First-principles data

Sn3GeO4, sheet by DFT-PBE → theoretical minimum vertical band gap 2.686 eV
ordered CsSnCl1.5Br1.5 in Pmm2, #25 by MS2 → mh* (harmonic average over directions) 0.122 m_e
CsCl-type AlNi, (111)-plane biaxial strain: +1.5% by WC → theoretical band gap 0.0 eV; vs experimental value: unstrained AlNi (CsCl structure, Pm-3m): band gap 0 eV (metallic, no gap)
CuGaCl4 in P2/m, #10 by PBE+D3(BJ) → electron effective mass m* 0.68 m_e
CrOsO6 in P4/mbm by PET-OMat-S (machine-learned potential) → frequency of the lowest Γ-point optical mode (negative values denote imaginary frequencies) -51.10 cm⁻¹
ordered Sc0.25Ga0.25Al0.5N in Pm, #6, (001)-plane biaxial strain: -0.8% by hybrid DFT (HSE06) → theoretical minimum vertical band gap 4.543 eV
MgSiO3 in C2/m, +3% biaxial strain in the (100) plane by rigid-ion Morse (force field) → E_strain 15.99 meV per atom, average in-plane stress (tensile positive) 8.177 GPa
PbFCl-type barium hydride bromide by DFT-PBE → D_calc 4.682 g/cm^3, average distance from each atom to its closest neighbor 2.933 Å, lattice parameter a 4.559 Å, unit-cell edge length c 7.449 Å, average H-site bond length (4 nearest neighbors) 2.694 Å; vs experimental value: density 4.69 g/cm³ (PbFCl type), a = 4.564, c = 7.428 Å (PbFCl type)
Hf2TiTaN4 in P2/m by DFT-PBE → volume per atom 11 Å³ per atom
PtNiAl2 in P21, -0.8% biaxial strain in the (010) plane by DFT-PBEsol → volume per atom 13 Å³ per atom
Mn3Ta4O12F2 in R-3m, #166 by DFT (r2SCAN) → maximum site-projected spin moment 4.640 Bohr magnetons
TiSn2S2Se4 in P3m1, #156, -2% [11-20] uniaxial strain by r2SCAN+rVV10 → theoretical band gap 0.0 eV